DFT results

1. Si, Y(Si) center, lowest formation energy configuration for each q: r²SCAN relaxation volume in charge state +1 with the Fermi level at the valence band maximum 11.4 Å³, charge-state +1 relaxation volume, Fermi level pinned to the conduction band edge 8.6 Å³, (dE_f/dε_∥)_min over orientations, (001) biaxial strain, tension positive, q = +1, EF = E_VBM -153 meV/%, biaxial strain coefficient of the defect formation energy ((001) plane, tensile positive), highest value over all orientations, charge state +1, Fermi energy at the valence-band edge -55 meV/%, strain sensitivity of the defect formation energy under [110] uniaxial tensile stress, signed minimum over orientations (q = +1, Fermi level at VBM) -100 meV/%, max. dE_f/dε over orientations (uniaxial stress ∥ [110], tensile ε > 0, q = +1, EF = E_VBM) -26 meV/%
2. cubic CaF₂ (Fm-3m), (O(F) + Hᵢ) complex, lowest formation energy configuration for each q: r²SCAN (remark: not checked against measurements) relaxation volume in charge state +1 with the Fermi level at the valence band maximum 7.3 Å³, charge-state +1 relaxation volume, Fermi level pinned to the conduction band edge 18.1 Å³
3. α-Al₂O₃ (R-3c), Ir(Al) center, lowest formation energy configuration for each q: DD-r2SCAN (remark: not checked against measurements) relaxation volume of the defect with charge 0 6.8 Å³, biaxial strain coefficient of the formation energy, (001) plane, tensile strain positive, charge state q = 0 -189 meV/%, strain derivative of the defect formation energy under uniaxial tension along [100], charge state 0 -67 meV/%
4. B1 TiC, Pd(Ti) center: GGA-PBEsol (remark: not checked against measurements) Ω_rel 0.9 Å³, strain derivative of the formation energy under tensile biaxial strain in the (001) plane -24 meV/%, formation energy change per unit tensile strain under [100] uniaxial stress -10 meV/%
5. alpha-Ti (P6₃/mmc), Li(Ti) center: GGA-PBEsol (remark: this method missed its lab check) Ω_rel -2.0 Å³, strain derivative of the formation energy under tensile biaxial strain in the (001) plane 19 meV/%, formation energy change per unit tensile strain under [100] uniaxial stress 5 meV/%
6. Ge, Znᵢ center, lowest-energy structure on the migration pathway: HSE (remark: the same calculation in r2SCAN missed its lab check) relaxation volume in charge state +2 with the Fermi level at the valence band maximum 17.0 Å³, charge-state +2 relaxation volume, Fermi level pinned to the conduction band edge 33.2 Å³
7. monoclinic InGaZnO₄ (P2/m), (Si(Ga) + V(Zn)) complex, cation-ordered supercell, global-minimum configuration found per charge state: r²SCAN (remark: not checked against measurements) relaxation volume in charge state -1 with the Fermi level at the valence band maximum -4.5 Å³, charge-state -1 relaxation volume, Fermi level pinned to the conduction band edge -7.6 Å³, formation energy shift per percent of tensile biaxial (001) strain, q = -1, at EF = EV 26 meV/%, formation energy strain slope, uniaxial tension ∥ [100], q = -1, EF − E_VBM = 0 -13 meV/%
8. zinc-blende GaAs (F-43m), N on As's site next to a vacancy of As, in the lowest form on its migration path: r²SCAN (remark: a rival form or path lies close; this method missed its lab check) relaxation volume in charge state +1 with the Fermi level at the valence band maximum -35.3 Å³, charge-state +1 relaxation volume, Fermi level pinned to the conduction band edge -17.6 Å³
9. orthorhombic IrSi (Pnma), V(Ir) center: r²SCAN (remark: the crystal distorts easily, so it may depend on the cell; may depend on the cell's size) Ω_rel (supercell size: 192 sites) -4.1 Å³, shortest vacancy–Si distance 2.26 Å
10. β-Si₃N₄ (P6₃/m), (B(Si) + P(Si)) complex, lowest formation energy configuration for each q: r²SCAN (remark: the pair may not be bound; not checked against measurements) relaxation volume in charge state -2 with the Fermi level at the valence band maximum -4.4 Å³, charge-state -2 relaxation volume, Fermi level pinned to the conduction band edge -9.0 Å³, formation energy shift per percent of tensile biaxial (001) strain, q = -2, at EF = EV 4 meV/%, strain sensitivity of the defect formation energy under [100] uniaxial tensile stress, signed minimum over orientations (q = -2, Fermi level at VBM) -25 meV/%, max. dE_f/dε over orientations (uniaxial stress ∥ [100], tensile ε > 0, q = -2, EF = E_VBM) 27 meV/%
11. rock-salt TaC (Fm-3m), Sn on Ta's site: RPBE (remark: not checked against measurements) Ω_rel 4.7 Å³, strain derivative of the formation energy under tensile biaxial strain in the (001) plane -150 meV/%, formation energy change per unit tensile strain under [100] uniaxial stress -64 meV/%
12. RuAl (Pm-3m), Hf on Ru's site: r²SCAN Ω_rel (supercell size: 216 sites) 10.2 Å³, minimum interatomic distance between the defect atom and Al 2.79 Å, Bader charge of the Hf defect atom 1.31 e
13. cubic C (Fd-3m), (Al(C) + B(C)) complex, lowest formation energy configuration for each q: HSE relaxation volume of the defect with charge 0 10.6 Å³, biaxial strain coefficient of the formation energy, (001) plane, tensile strain positive, charge state q = 0 -549 meV/%, strain derivative of the defect formation energy for uniaxial stress along [110] (tensile strain positive), charge state 0, minimum over defect orientations -335 meV/%, strain sensitivity of the defect formation energy under [110] uniaxial tensile stress, signed maximum over orientations (q = 0) -208 meV/%
14. cubic IrAl (Pm-3m), Pᵢ center, most favorable position, P surrounded by 2 Al and 4 Ir atoms: r²SCAN (remark: the real crystal is probably full of vacancies, unlike this ideal one; rough, from a coarse k-mesh) Ω_rel 25.4 Å³
15. hexagonal NbSi₂ (P6₂22), Oᵢ center: r²SCAN Ω_rel (supercell size: 243 sites) 8.0 Å³, minimum interatomic distance between the defect atom and Si 1.68 Å, Bader charge of the O defect atom -1.75 e
16. W, Ir(W) center: RPBE (remark: the same calculation in PBEsol missed its lab check) Ω_rel -1.2 Å³, strain derivative of the formation energy under tensile biaxial strain in the (110) plane 26 meV/%, formation energy change per unit tensile strain under [100] uniaxial stress 10 meV/%
17. AlN, Coᵢ center, lowest-energy structure on the migration pathway: GGA-PBEsol (remark: not checked against measurements) relaxation volume in charge state +1 with the Fermi level at the valence band maximum 8.0 Å³, charge-state +1 relaxation volume, Fermi level pinned to the conduction band edge 14.6 Å³
18. tetragonal MoSi₂ (I4/mmm), Hf(Si) center: r²SCAN Ω_rel (supercell size: 225 sites) 11.5 Å³, minimum interatomic distance between the defect atom and Mo 2.67 Å, distance of the Hf defect atom from the centre of its site 0.06 Å, Bader charge of the Hf defect atom 1.43 e
19. monoclinic HfO₂ (P2₁/c), Ag(Hf) center, lowest formation energy configuration for each q: HSE (remark: not checked against measurements) relaxation volume in charge state -3 with the Fermi level at the valence band maximum 12.6 Å³, charge-state -3 relaxation volume, Fermi level pinned to the conduction band edge 12.4 Å³, formation energy shift per percent of tensile biaxial (001) strain, q = -3, at EF = EV -330 meV/%, formation energy strain slope, uniaxial tension ∥ [100], q = -3, EF − E_VBM = 0 -178 meV/%
20. cassiterite (SnO₂), Ag(Sn) center, lowest formation energy configuration for each q: HSE (remark: not checked against measurements) relaxation volume in charge state -1 with the Fermi level at the valence band maximum 3.7 Å³, charge-state -1 relaxation volume, Fermi level pinned to the conduction band edge -5.1 Å³
21. L12 Al₃Sc (Pm-3m), Ti(Al) center: RPBE (remark: not checked against measurements) Ω_rel 6.1 Å³, on-site magnetic moment of the solute 1.0 μ_B, total magnetization change on defect formation 1.6 μ_B, min. slope of formation energy vs. (001) in-plane biaxial tensile strain across orientational variants of the defect -65 meV/%, upper bound over defect orientations of the formation energy change per unit tensile biaxial strain in the (001) plane -19 meV/%, strain derivative of the defect formation energy for uniaxial stress along [100] (tensile strain positive), minimum over defect orientations -45 meV/%
22. hexagonal La2O3 (P-3m1), C on O's site, in its lowest form at each charge: DD-r2SCAN (remark: not checked against measurements) relaxation volume in charge state -1 with the Fermi level at the valence band maximum 9.2 Å³, charge-state -1 relaxation volume, Fermi level pinned to the conduction band edge 8.7 Å³
23. Rh (Fm-3m), Sn on Rh's site: r²SCAN Ω_rel (supercell size: 216 sites) 5.7 Å³, minimum interatomic distance between the defect atom and Rh 2.73 Å, Bader charge of the Sn defect atom 0.91 e
24. Ru, Nb(Ru) center: GGA-PBEsol (remark: this method missed its lab check) Ω_rel 3.8 Å³, strain derivative of the formation energy under tensile biaxial strain in the (001) plane -101 meV/%, formation energy change per unit tensile strain under [100] uniaxial stress -37 meV/%